Calculated properties

Formula, Symmetry, Case, Theory, Theoretical band-gap energy [eV]
Cs5AgO2Te, P4/mmm, -, PBEsol, 1.20
HfSbTe(1 0 0) surface, Immm, 9.6 Å thick film, HSE06, 0.00
Co2Al3, R-3m, -, MS-B86bl, 0.00
NaGeP(11-20) surface, P6_3mc, 3.6 Å thick film, HISS, 1.69